Calculated properties

| Compound | Space group | System | Functional | Remark | Result |
|---|---|---|---|---|---|
| HfW3N2 | P4mm | - | optB88-vdW | - | density of states within about 0.4 eV of the Fermi level 0.335 states/eV per atom |
| quadruple perovskite Cu$_3$Fe$_4$O$_{12}$Y | Im$\bar{3}$ | - | WC | - | density of states within about 0.4 eV of the Fermi level 0.572 states/eV per atom; spin polarisation near the Fermi level -27.50 %; largest spin moment on one atom 2.448 μB |
| rhombohedral BiSbSc$_2$ | R$\bar{3}$m | neutral Bi on the Sb site, periodic cell with 28 atoms | r2SCAN+SOC | - | density of states within about 0.4 eV of the Fermi level 0.196 states/eV per atom |
| trigonal Pt$_5$S$_5$Se$_4$Te | P3m1 | neutral Pt vacancy defect (site 5 of 5), periodic cell with 45 atoms | r2SCAN+D3(BJ) | - | density of states within about 0.4 eV of the Fermi level 0.288 states/eV per atom |
| L12 AuCu$_3$ | - | In-on-Au substitution, substituted fraction x = 1/8 | mBEEF | - | density of states within about 0.4 eV of the Fermi level 0.297 states/eV per atom |
| rhombohedral In$_4$MgSe$_8$Sn | R3m | - | optB88-vdW | - | density of states within about 0.4 eV of the Fermi level 0.218 states/eV per atom |
| orthorhombic As$_3$Fe$_3$TaTi$_2$ | Amm2 | - | PBEsol | - | density of states within about 0.4 eV of the Fermi level 0.842 states/eV per atom; energy of mixing from TiFeAs and TaFeAs in the P-62m structure -10.43 meV/atom |
| AuCu5Sn3Bi3 | P3m1 | neutral Cu vacancy (site 4 of 5), 36-atom cell | HSE06 | - | density of states within about 0.4 eV of the Fermi level 0.350 states/eV per atom |
| hexagonal Mg$_2$Pd$_3$Sn$_3$ | P6$_3$/mcm | - | PBEsol | - | density of states within about 0.4 eV of the Fermi level 0.344 states/eV per atom |
| tetragonal Ca$_2$MgPd$_3$Sb$_4$ | P$\bar{4}$m2 | - | GAM | - | density of states within about 0.4 eV of the Fermi level 0.382 states/eV per atom |
| orthorhombic MoReS$_3$Se | Pmm2 | Ga-on-Re substitution (next to 4 S and 2 Se), substituted fraction x = 1/4 | HSE06+D3(BJ) | - | density of states within about 0.4 eV of the Fermi level 0.254 states/eV per atom |
| 1T-hafnium(IV) telluride | - | Na-on-Hf substitution, substituted fraction x = 1/9 | HSE06+D3(BJ) | - | density of states within about 0.4 eV of the Fermi level 0.259 states/eV per atom |
| Pt9Cu3B5 | P-62m | neutral Cu vacancy, 34-atom cell | r2SCAN+SOC | - | density of states within about 0.4 eV of the Fermi level 0.255 states/eV per atom |
| D019 InTi$_3$ | P6$_3$/mmc | vanadium-on-Ti substitution, substituted fraction x = 1/18 | r2SCAN+rVV10 | - | density of states within about 0.4 eV of the Fermi level 1.069 states/eV per atom |
| orthorhombic AgAl$_6$Co$_6$Cu$_2$ | Fmmm | - | BEEF-vdW | - | density of states within about 0.4 eV of the Fermi level 0.702 states/eV per atom; spin polarisation near the Fermi level -49.27 %; largest spin moment on one atom 1.224 μB |
| trigonal La$_2$PPt$_2$Sb | P3m1 | - | optB88-vdW | - | density of states within about 0.4 eV of the Fermi level 0.404 states/eV per atom |
| cubic uranium trisilicide (USi$_3$) | Pm$\bar{3}$m | Sr-on-U substitution, substituted fraction x = 1/8 | HSE06 | - | density of states within about 0.4 eV of the Fermi level 0.480 states/eV per atom |
| Cr3Si-type PtV$_3$ | - | - | rev-vdW-DF2 | - | density of states within about 0.4 eV of the Fermi level 1.260 states/eV per atom |
| HfTa2Nb3N6 | P-6m2 | Ti substituting for Ta, 1 in 8 | r2SCAN+D3(BJ) | - | density of states within about 0.4 eV of the Fermi level 0.223 states/eV per atom |
| orthorhombic CGe$_2$Si$_2$ | Imm2 | Al-on-Si substitution (site 1 of 4), substituted fraction x = 1/20 | r2SCAN | - | density of states within about 0.4 eV of the Fermi level 0.099 states/eV per atom |
| tetragonal GeIn$_2$STe$_2$ | I4mm | As-on-S substitution, substituted fraction x = 1/5 | rMS-RPBEl | - | density of states within about 0.4 eV of the Fermi level 0.368 states/eV per atom |
| hexagonal C$_2$MoSiTi$_2$ | P6$_3$mc | neutral C vacancy defect (next to 6 Ti), periodic cell with 48 atoms | r2SCAN | - | density of states within about 0.4 eV of the Fermi level 0.344 states/eV per atom |
| Mg6ZnAl | C2/m | - | SCAN | - | density of states within about 0.4 eV of the Fermi level 0.374 states/eV per atom |
| tetragonal CaGa$_6$Ni | P4/mmm | Cd-on-Ga substitution (5-fold site), substituted fraction x = 1/24 | LDA | doubtful: the average over energy may be far from the value at the Fermi level itself, and can even change the other way | density of states within about 0.4 eV of the Fermi level 0.287 states/eV per atom |